Computed values

Compound	Space group	Method	Remark	Theoretical band gap [eV]
FeAlO$_4$	#109	HSE06	doubtful	0.6